Calculated properties

Within PBEsol, the band of the bend of CH bonded to two C and Ru (mixed with the C-C stretch of CH bonded to two C and Ru; the 4th highest in wavenumber of 6 such; 2 modes per cell) at the reacting site after the step Si-H* + RuCp2 → Si-Ru(C5H5)* + CpH on Si(100)-(2×1), with one H on each dimer atom (1.2 nm² cell) (remark: not checked against measurements; the product may have lower forms) is found to have an infrared intensity (per cell, field normal to the surface) of 2.8 km/mol. the gas-phase reaction WCl5 + SiF(OH)(OSiH3)2 → W(OSiF(OSiH3)2)Cl4 + HCl (second reactant: a molecular model of a silanol beside a fluoride; surface modeled: silica) was studied in transition-state theory with Eckart tunneling on ωB97M-V//ωB97X-D3(BJ) (remark: not checked against measurements; overstated, as the saddle lies below the reactants; strong spin-orbit coupling is left out), where its log10 of the rate constant in cm³ molecule⁻¹ s⁻¹ (100 °C, high-pressure limit) equals -16.1, its log10 of the rate constant in cm³ molecule⁻¹ s⁻¹ (200 °C, high-pressure limit) equals -16.2, its log10 of the rate constant in cm³ molecule⁻¹ s⁻¹ (300 °C, high-pressure limit) equals -16.3 and its log10 of the rate constant in cm³ molecule⁻¹ s⁻¹ (400 °C, high-pressure limit) equals -16.3. An O atom (bonded to 1 In, 1 Ga and 1 Zn at 1.85 to 2.08 Å) in a-InGaZnO4 at a low density of 5.53 g/cm³ (defect-free quenched configuration #4) was studied in r²SCAN with semicore states (remark: such values missed their lab check; a learned potential made the glass), where its quadrupole coupling C_Q of ¹⁷O equals 3.70 MHz. the gas-phase dissociative ionization e⁻ + GeMe3(NHtBu) → GeMe3 + NHtBu⁺ (rearranged) + 2 e⁻ was studied in PBE0-D3(BJ)//ωB97X-D3(BJ) (remark: not checked against measurements), where its thermochemical threshold energy at 0 K equals 8.31 eV. Within rev-vdW-DF2, the reaction CoCp(CO)* → Co(Cp)* + CO* on Co/Si-terminated CoSi2(110) (remark: this method missed its lab check) is found to have an activation barrier from the adsorbed reactant of 0.61 eV. Within ωB97M-V/SMD//B3LYP-D4 with no outer waters, [As(C2H3O2)(OH)2] in aqueous solution (trigonal pyramidal, singlet, ligand bound by 1 carboxyl O; ligand, in any protonation state: acetate) is found to have a Wiberg bond order from As to the ligand's carboxyl O of 0.60, a lowest Wiberg bond order from As to hydroxide of 0.83 and a highest Wiberg bond order from As to hydroxide of 0.86. Zn/V co-doped rocksalt AlN with 33.3% Zn and 16.7% V on the cation sites (fully relaxed, single Al24Zn16V8N48 SQS) was studied in r²SCAN+rVV10 (remark: not checked against measurements), where its lattice constant a equals 4.158 Å. Pyridine adsorbed on a-HfO2 slab with 6.7 surface OH per nm² (1.19 nm² supercell) was studied in ωB97M-V//r²SCAN+rVV10 (remark: not checked against measurements; one patch of a glass that a learned potential made), where its molecular adsorption energy (negative if bound) equals -1.47 eV. Within LDA, B-doped wurtzite AlN with B on 4.17% of cation sites ((0001) film, in-plane biaxial strain +1%, a single quasi-random Al46B2N48 configuration) (remark: not checked against measurements) is found to have a static permittivity perpendicular to c (at fixed strain) of 8.43 and a static permittivity along c (at fixed strain) of 9.88. Within r²SCAN on r²SCAN+rVV10 geometries, an I atom (bonded to Zr; one of 4 alike) of gaseous zirconium tetraiodide (ZrI4) (single molecule in vacuum) is found to have a Bader charge of I (ground state) of -0.48 e and a Bader charge of I (with the core hole, counting its charge) of 0.15 e. the gas-phase ligand exchange MoO2I2 + Al(CH3)3 → MoO2(CH3)I + Al(CH3)2I was studied in transition-state theory with Eckart tunneling on PW6B95-D3(BJ)//ωB97X-D3(BJ) (remark: not checked against measurements; overstated, as the saddle lies below the reactants), where its log10 of the rate constant in cm³ molecule⁻¹ s⁻¹ (100 °C, high-pressure limit) equals -10.2, its log10 of the rate constant in cm³ molecule⁻¹ s⁻¹ (200 °C, high-pressure limit) equals -11.2, its log10 of the rate constant in cm³ molecule⁻¹ s⁻¹ (300 °C, high-pressure limit) equals -11.9 and its log10 of the rate constant in cm³ molecule⁻¹ s⁻¹ (400 °C, high-pressure limit) equals -12.4. An O atom (bonded to 1 H at 0.98 Å and 2 Si at 1.74 Å; bonded to the added H; 5.2 Å into the amorphous SiO2 from the interface) at interstitial H (charge +1; 5.1 Å into the amorphous SiO2 from the interface) in a stack of SiO2/Si(111) interface was studied in HSE06 (remark: one small model of the interface), where its intrinsic-atomic-orbital (IAO) charge of O (ground state) equals -0.76 e. HCO adsorbed on Rh(111) already carrying 9.9 CO adsorbates per square nanometre (surface cell area 1.01 nm²) was studied in rev-vdW-DF2, where its shortest bond from adsorbate C to surface Rh equals 2.11 Å, its shortest bond from adsorbate O to surface Rh equals 2.07 Å, its C-H bond length within the adsorbate equals 1.11 Å and its C-O bond length within the adsorbate equals 1.28 Å. Within PBEsol + transition-state theory with r²SCAN vibrations, LaSi2 in I41/amd, tetragonal (0.2 at% La above stoichiometry) (remark: the same calculation in r2SCAN missed its lab check on diffusion in compounds; leaves out a mechanism that could be faster; a lower path may exist) is found to have a Arrhenius activation energy at 300 °C of the net-transport (not tracer) diffusivity of La (in the basal plane) of 3.16 eV, a log10 of the net-transport (not tracer) diffusivity of La in cm²/s at 100 °C (in the basal plane) of -49.8, a log10 of the net-transport (not tracer) diffusivity of La in cm²/s at 300 °C (in the basal plane) of -35.0 and a log10 of the net-transport (not tracer) diffusivity of La in cm²/s at 400 °C (in the basal plane) of -30.8. Within r2SCAN, a Zn atom (with a share of the trapped electrons; neighbours O at 1.96 and 2.01 Å; nearest metal Zn at 2.45 Å; 1.54 Å from the defect) at an O vacancy holding one H (charge -1; as H on metal; the missing O was bonded to 1 Ga and 3 Zn; nearest metals Zn at 1.5 Å, Zn at 1.6 Å, Zn at 1.8 Å, Zn at 2.0 Å and Zn at 3.3 Å) in amorphous Ga-Zn oxide (Ga:Zn = 1:2) (remark: a learned potential made the glass; metals trap two of the electrons, and in HSE06 such forms are almost never as stable as charge +1) is found to have a gain of s electrons in the atom's sphere (relative to the same atom without the defect) of 0.11. conversion of one MoCl4(g) with 4 BH3(g) to Mo(s), releasing 4 BH2Cl(g) and 2 H2(g) was studied in CCSD(T) with measured sublimation enthalpies, where its reaction enthalpy at 298 K equals -4.17 eV. the reaction PH2* → PH* + H* on Co(0001) was studied in rev-vdW-DF2 (remark: this method missed its lab check; the saddle is mainly another motion than the bond's breaking), where its activation barrier from the adsorbed reactant equals 0.15 eV. Ni3InN in Pm-3m, cubic (geometry optimized at the r²SCAN level) was studied in r²SCAN + Boltzmann transport with a constant mean free path (remark: this method missed its lab check), where its ordinary weak-field Hall coefficient at 295 K (negative if electron-like) equals 6.55 ×10⁻¹⁰ m³/C. Cleavage through a sheet of interstitial F in the (0001) plane of Ru in P63/mmc, hexagonal (fluorine sheet concentration 3.95/nm², equivalent to 1 in every 4 primitive planar cells, neutral supercell, split at an interlayer distance of 2.13 Å) was studied in r2SCAN, where its traction (at a rigid opening of 0.25 Å) equals 23.3 GPa, its traction (at a rigid opening of 0.45 Å) equals 26.4 GPa, its traction (at a rigid opening of 0.65 Å) equals 23.5 GPa, its traction (at a rigid opening of 0.9 Å) equals 19.6 GPa, its traction (at a rigid opening of 1.4 Å) equals 11.7 GPa and its traction (at a rigid opening of 2.2 Å) equals 4.08 GPa. Within LDA, Y/W co-substituted anatase TiO2 with 2 Y and 1 W on the Ti sublattice per 8 f.u. (stress-free P1 structure, lowest-energy arrangement identified, parent anatase axes, a ≤ b) (remark: the same calculation in r2SCAN+rVV10 missed its lab check; the anatase cell is partly reconstructed; the cell is polar, so this may be a frozen ferroelectric's response) is found to have a soft-mode frequency along a of 473 cm-1, a soft-mode frequency along b of 36 cm-1, a soft-mode frequency along c of 36 cm-1, a soft-mode share of the ionic permittivity along a of 0.09, a soft-mode share of the ionic permittivity along b of 0.77 and a soft-mode share of the ionic permittivity along c of 0.12. Within r²SCAN+rVV10, the reaction [C4H9O3P]H* + MoOCl4 → [C4H9O3P]MoOCl3* + HCl at a full inhibitor layer of butylphosphonic acid (bound by BuPO3H2 + OH* → PC4H10O3* + H2O; 5.4 per nm²) on a-Al2O3 slab with 7.2 surface OH per nm² (1.11 nm² supercell) (remark: not checked against measurements; a chelated product may be lower; one patch of a glass that a learned potential made; other bonds change too; the reference layer relaxed to a lower form; the slab has a lower form) is found to have a reaction energy (from the separated reactants to the separated products) of 0.96 eV. Within rev-vdW-DF2, a cyclo[C(CHCH3)CHCHCHCH] adsorbate on Ni-terminated Ni2Si(100) in the δ phase (setting with b < a < c) is found to have a shortest bond from adsorbate C to surface Ni of 2.03 Å and a longest C-C bond length within the adsorbate of 1.51 Å. wurtzite Al0.75Sc0.25N with O on 6.25% of the anion sites and compensating vacancies on 2.08% of the cation sites (stress-free, one quasi-random Al35Sc12N45O3 cell) was studied in HSE06 (remark: the same calculation in r2SCAN+rVV10 missed its lab check), where its optical permittivity perpendicular to c equals 4.47 and its optical permittivity along c equals 4.61. Within r2SCAN, a Ga atom (bonded to 5 O at 1.82 to 2.18 Å) in amorphous In-Ga-Zn oxide (In:Ga:Zn = 1:2:1) (defect-free, quenched sample 2) (remark: such values missed their lab check; a learned potential made the glass) is found to have a quadrupole coupling C_Q of ⁷¹Ga of -30.1 MHz and a field-gradient asymmetry η of 0.54. Within r²SCAN+rVV10, perovskite BaTiO3 with 1 Mg for Ti and 2 Ta for Ti in 8 formula units (lowest arrangement found, stress-free, space group Cm) (remark: not checked against measurements) is found to have a mean bond length of Ba of 2.849 Å, a shortest bond of Ba of 2.738 Å, an effective coordination number of Ba of 11.9, a largest displacement of Ba from its ideal site of 0.13 Å, a mean bond length of Mg of 2.104 Å and a shortest bond of Mg of 2.090 Å. The Cr_Si defect in alpha-quartz SiO2 (total magnetic moment 1 μB for q = +1 and 2 μB for q = 0) was studied in HSE06, where its transition level above valence band (+1/0) equals 1.58 eV and its transition level below conduction band (+1/0) equals 6.24 eV. Within HSE06 on r²SCAN+rVV10 geometries, Mg-Ta co-doped wurtzite AlN with 16.7% Mg and 8.33% Ta on the cation sites ((0001) epitaxial film, biaxial strain of -1%, alloy modelled by one Al36Mg8Ta4N48 SQS, spatially uniform P reversal passing through hexagonal BN-like layers) is found to have a theoretical band gap (at the transition state) of 1.47 eV. the gas-phase ion-pair formation e⁻ + Cu(acac)(PH3) → Cu(PH3)⁺ + acac⁻ + e⁻ (acac: acetylacetonato) was studied in PBE0-D3(BJ)//ωB97X-D3(BJ) (remark: not checked against measurements), where its thermochemical threshold energy at 0 K equals 7.36 eV. TaCl5 on hydroxylated anatase TiO2(001) with 4.7 terminal OH per nm² (associative (non-dissociative) adsorption at 0.78 nm⁻²) was studied in ωB97M-V//r²SCAN+rVV10 (remark: not checked against measurements; the real surface's reconstruction is left out), where its adsorption energy (negative if bound) equals -1.65 eV. Within r²SCAN+rVV10, Au_5 cluster on the clean GaAs(110) surface (most stable flat-lying geometry) (remark: may include a change of the surface itself; the flat form isn't level) is found to have a shortest Au-Au distance within the cluster of 2.64 Å, a shortest distance to a surface As atom of 2.40 Å, a net Bader charge on the cluster of -0.69 e, a net Hirshfeld spin moment on the cluster of 0.0 μB and an adhesion energy against the free cluster frozen in this shape (positive if bound) of 6.22 eV. Within HSE06, Mg-Ti co-doped wurtzite GaN with 8.33% Mg and 8.33% Ti on the cation sites (fully relaxed, single Ga40Mg4Ti4N48 SQS) (remark: not checked against measurements) is found to have a longitudinal sound speed along c at open circuit of 7.89 km/s. Within CCSD(T)//ωB97X-D3(BJ), the gas-phase dissociative ionization e⁻ + SH(NEt2) → S(NEt2) + H⁺ + 2 e⁻ (remark: not checked against measurements) is found to have a thermochemical threshold energy at 0 K of 16.52 eV.